First-principles data

Crystal	Symmetry	Theory	Result
SbAsSe3	R3m, no. 160	r²SCAN+rVV10	total magnetic moment per atom 0.00 Bohr magnetons per atom
CaMn(BO3)2	R-3	r²SCAN+U	formation enthalpy -2.65 eV atom⁻¹